Calculated properties

compound & case & method & remark & result \\
\hline
CH2NHC* → CHNHC* + H* on Ru(10-11) & - & rev-vdW-DF2 & this method missed its lab check & activation barrier from the adsorbed reactant 0.38 eV \\
(CH3)3CN* → CH3C(CH2)(CH3)N* + H* on Mo(321) & - & optB88-vdW//rev-vdW-DF2 & the same calculation in rev-vdW-DF2 missed its lab check & activation barrier from the adsorbed reactant 0.88 eV \\
N atom transfer from adsorbed CCN to the Si-terminated (112) surface of tetragonal MoSi2, leaving C2* & - & optB88-vdW//rev-vdW-DF2 & the same calculation in rev-vdW-DF2 missed its lab check; a much lower path may exist & activation barrier from the adsorbed reactant 1.70 eV \\
the reaction CF4* → CF3* + F* on Ir(111) & - & r2SCAN+rVV10//rev-vdW-DF2 & the same calculation in rev-vdW-DF2 missed its lab check & activation barrier from the adsorbed reactant 2.04 eV; energy of the transition state relative to the gas-phase reactant 1.79 eV \\
CH2C(O)CHC(CH2)O(ads) → CH2C(O)CHC(CH)O(ads) + H(ads) on Rh(111) at an O precoverage of 6.0 nm⁻² & 1.01 nm² surface supercell & optB88-vdW//rev-vdW-DF2 & the same calculation in rev-vdW-DF2 missed its lab check on clean surfaces' barriers & activation barrier from the adsorbed reactant 1.37 eV; reverse activation barrier from the separately adsorbed products 0.32 eV; energy of the transition state less that on the clean surface, both relative to the gas 0.99 eV \\
CoI2_ads → CoI_ads + I_ads on silicon-terminated CoSi2(111) & - & rev-vdW-DF2 & this method missed its lab check & activation barrier from the adsorbed reactant 0.37 eV \\
splitting of surface-bound NO into adsorbed nitrogen and oxygen atoms on Al/Ni-terminated NiAl(110) & - & optB88-vdW//rev-vdW-DF2 & the same calculation in rev-vdW-DF2 missed its lab check & activation barrier from the adsorbed reactant 0.19 eV \\
TaN(10-11) surface reaction TaNBr4* → TaNBr3* + Br* (ε phase, N-terminated slab) & - & optB88-vdW//rev-vdW-DF2 & the same calculation in rev-vdW-DF2 missed its lab check & activation barrier from the adsorbed reactant 0.17 eV \\